With r2SCAN+rVV10, we obtain for C5H13NO7 (space group P21) an average Bader charge of C of 0.95 e, an average Bader charge of H of 0.39 e, an average Bader charge of O of -1.25 e and an average Bader charge of N of -1.15 e. With r2SCAN, we obtain for orthorhombic CuNi (space group Pmma, orthorhombic) an average Bader charge of Ni of -0.03 e and an average Bader charge of Cu of 0.03 e. With r2SCAN+rVV10, we obtain for trigonal BiAgTlBr6 (space group P-31c, trigonal) an average Bader charge of Tl of 0.84 e, an average Bader charge of Ag of 0.59 e, an average Bader charge of Bi of 1.52 e and an average Bader charge of Br of -0.49 e. With r2SCAN+rVV10, we obtain for C3H5BrN2O (space group P21/c) an average Bader charge of C of 0.64 e, an average Bader charge of H of 0.33 e, an average Bader charge of O of -0.72 e, an average Bader charge of N of -1.06 e and an average Bader charge of Br of -0.73 e. Calculations on AgSn2Bi (space group P4/mmm) with r2SCAN+rVV10 yield an average Bader charge of Ag of -0.26 e, an average Bader charge of Sn of 0.11 e and an average Bader charge of Bi of 0.03 e. With r2SCAN, we obtain for trigonal Ag3Pd2Ca4 (space group P-3m1, trigonal) an average Bader charge of Ca of 1.33 e, an average Bader charge of Pd of -1.46 e and an average Bader charge of Ag of -0.81 e. With r2SCAN+rVV10, we obtain for monoclinic Tl2TeSe3 (space group C2/c, monoclinic) an average Bader charge of Tl of 0.54 e, an average Bader charge of Te of 0.82 e and an average Bader charge of Se of -0.63 e. With r2SCAN, we obtain for tetragonal BiNiMg (space group P4/nmm, tetragonal) an average Bader charge of Mg of 1.57 e, an average Bader charge of Ni of -0.71 e and an average Bader charge of Bi of -0.86 e.